Calculated properties

Task: estimate the ωB97M-V//ωB97X-D3(BJ) result for gaseous RuH2(CO)2 (name: dicarbonyldihydridoruthenium).
Answer: lowest-energy spin multiplicity 1

Q: What does ωB97M-V//ωB97X-D3(BJ) give for gaseous HfF2(NH3) (name: amminedifluorohafnium) (remark: the spin-orbit correction may lower a closed shell slightly too much)?
A: The lowest-energy spin multiplicity is 1.

Q: What does ωB97M-V//PBE0-D3(BJ) give for gaseous Ir(mmp)3 (mmp: 1-methoxy-2-methyl-2-propoxo)?
A: The spin multiplicity 2S+1 of the electronic ground state is 1.

Task: estimate the ωB97M-V//ωB97X-D3(BJ) result for gaseous AlH(OiPr)⁻ (anion of: hydrido(isopropoxo)aluminium).
Answer: lowest-energy spin multiplicity 1

Q: What does ωB97M-V//ωB97X-D3(BJ) give for gaseous RuI(CO)4⁺ (cation of: tetracarbonyliodoruthenium)?
A: The lowest-energy spin multiplicity is 1.

Task: estimate the ωB97M-V//ωB97X-D3(BJ) result for gaseous TaH2Cl⁺ (cation of: chlorodihydridotantalum).
Answer: lowest-energy spin multiplicity 2

Task: estimate the ωB97M-V//ωB97X-D3(BJ) result for gaseous NiF3 (name: nickel trifluoride).
Answer: lowest-energy spin multiplicity 4

Task: estimate the ωB97M-V//ωB97X-D3(BJ) result for gaseous CoOF2⁺ (cation of: difluorooxocobalt) (remark: spin-contaminated; lacks the spin-orbit correction).
Answer: lowest-energy spin multiplicity 3